compound  functional  remark  upper bound on log10(k∞/s⁻¹) at 200 °C  upper bound on log10(k∞/s⁻¹) at 300 °C  upper bound on log10(k∞/s⁻¹) at 400 °C
gas-phase reaction YCp3 → YCp2 + Cp  a collision-limit estimate on ωB97M-V//PBE0-D3(BJ)  not checked against measurements  -23.8  -15.9  -10.4
the gas-phase reaction WCl5(OiPr) → WCl5 + OiPr  a collision-limit estimate on ωB97M(2)//PBE0-D3(BJ)  not checked against measurements; spin-orbit coupling is treated only roughly  -13.3  -7.6  -3.6
gas-phase reaction GeH3Br → GeH2Br + H  a collision-limit estimate on ωB97M-V//PBE0-D3(BJ)  not checked against measurements  -20.4  -13.8  -9.2
gas-phase reaction W(O)Et4 → W(O)Et3 + Et  a collision-limit estimate on ωB97M(2)//PBE0-D3(BJ)  not checked against measurements  0.5  4.1  6.7
the gas-phase reaction WF5(OEt) → WF5 + OEt  a collision-limit estimate on CCSD(T)//PBE0-D3(BJ)  not checked against measurements  -23.3  -15.6  -10.3
gas-phase reaction Sn(OiPr)4 → Sn(OiPr)3 + OiPr  a collision-limit estimate on r2SCAN-D4//PBE0-D3(BJ)  not checked against measurements  -11.4  -5.7  -1.8
gas-phase reaction GeH3(SiMe3) → GeH3 + SiMe3  a collision-limit estimate on ωB97M-V//PBE0-D3(BJ)  not checked against measurements  -16.5  -10.5  -6.2
the gas-phase reaction BMe2(nPr) → BMe2 + nPr  a collision-limit estimate on ωB97M-V//PBE0-D3(BJ)  not checked against measurements  -27.0  -18.8  -13.0
gas-phase reaction LiH → Li + H  a collision-limit estimate on PBE0-D3(BJ)  not checked against measurements  -8.9  -4.7  -1.8
gas-phase reaction [Sn(OH)2]2 → 2 Sn(OH)2  a collision-limit estimate on ωB97M(2)//PBE0-D3(BJ)  not checked against measurements  1.6  4.5  6.6
gas-phase reaction AlH2F → AlHF + H  a collision-limit estimate on ωB97M(2)//PBE0-D3(BJ)  not checked against measurements  -22.2  -15.4  -10.6
gas-phase reaction [Mo(OMe)5]2 → 2 Mo(OMe)5  a collision-limit estimate on ωB97M(2)//PBE0-D3(BJ)  not checked against measurements; a ground state's spin is unsure  6.7  9.4  11.2